According to r2SCAN meta-GGA, Ag at the (21-31) twin boundary in hcp Ru (substituting for Ru, 3.21 solute atoms per nm²) has a d_min(Ag-Ru) of 2.69 angstrom, a Bader charge on the silver solute of -0.10 e and a grain boundary expansion relative to the clean boundary, measured along the boundary normal of 0.14 angstrom.